With DFT (r2SCAN), we obtain for SiO2 (silica) [P4122] a ΔHf of -3.00 eV/atom. When SiO2 (phase not stated) is measured, the formation enthalpy is -908.3 kJ/mol (298 K).
With r2SCAN+rVV10, we obtain for TlS (thallium monosulfide) [P-62m] a ΔHf of -0.27 eV/atom. Measurements on TlS (I4/mcm) find a formation enthalpy of -52.72 kJ/mol (298 K).
Calculations on Mo3S4 [P63/m] with DFT (r2SCAN) yield a ΔHf of -0.73 eV/atom.
With DFT-PBE, we obtain for Cr3MnSi2B4 [Pmm2] a ΔHf of -0.40 eV/atom.
Calculations on SrNiSnH2 [P63/mmc] with DFT (r2SCAN) yield a ΔHf of -0.43 eV/atom.
With r2SCAN+rVV10, we obtain for ThHfBr8 [I-4m2] a ΔHf of -1.68 eV/atom.
Calculations on ThOF2 (thorium oxyfluoride) [P63/mmc] with DFT-PBE yield a ΔHf of -3.98 eV/atom. In the lab, ThOF2 (phase not stated) shows a formation enthalpy of -4.35 eV/atom (298 K).
With DFT (r2SCAN), we obtain for Cs3Au3Sb2 [Cmme] a ΔHf of -0.56 eV/atom.
Calculations on BaBiBS4 [P21/m] with r2SCAN+rVV10 yield a ΔHf of -1.07 eV/atom.
Calculations on monoclinic copper germanium sulfide [Cc] with HSEsol yield a ΔHf of -0.46 eV/atom. Experimentally, it has a formation enthalpy of -226 kJ/mol (298 K, EMF).
Calculations on CaPt2Al3 [P6/mmm] with DFT-PBE yield a ΔHf of -0.86 eV/atom.
Calculations on NbRhGe [F-43m] with DFT (r2SCAN) yield a ΔHf of -0.66 eV/atom.
With DFT-PBE, we obtain for Nb2SiTe4 [Pbam] a ΔHf of -0.50 eV/atom.
With r2SCAN+U, we obtain for Ba2NiCrO6 [Fm-3m] a ΔHf of -2.19 eV/atom.
Calculations on MnTi2Cl6 [P-31m] with r2SCAN+U+rVV10 yield a ΔHf of -1.80 eV/atom.
With DFT (r2SCAN), we obtain for LiCN [I4mm] a ΔHf of -0.27 eV/atom. Experimentally, LiCN (Pnma) has a formation enthalpy of -121 kJ/mol, or -0.418 eV/atom.